Simulation summary

Crystal & System & Theory & Remark & Result \\
\hline
electron-induced heterolytic cleavage ReF$_6$ → ReF$_5$⁺ + F⁻ in the gas phase & - & CCSD(T)//ωB97X-D3(BJ) & not checked against measurements; some of this molecule's thresholds have a large triples correction & thermodynamic threshold (T = 0 K) 10.93 eV \\
non-crystalline InGaZnO$_4$ & O atom (bonded to 3 In and 1 Zn; 3.13 Å from the defect) at an O vacancy holding one H (charge -1; as H on metal; the missing O was bonded to 1 In, 1 Ga and 1 Zn; nearest metals In at 1.6 Å, Ga at 1.7 Å, Zn at 2.5 Å, Zn at 2.7 Å and Ga at 3.7 Å) & HSE06 on r2SCAN geometries & such values missed their lab check; a learned potential made the glass; metals trap two of the electrons, and in HSE06 such forms are almost never as stable as charge +1; the sign means little, as η is near 1 & ¹⁷O quadrupolar coupling constant C_Q -2.68 MHz \\